| crystal | space group | system | theory | distance between Co and its nearest neighbor Se in the +2 charge state [Å] | distance between Co and its nearest neighbor Se in the 0 charge state [Å] |
|---|---|---|---|---|---|
| As2Se3 | C2/m | interstitial Co | DD-RSH-CAM | 2.56 | 2.48 |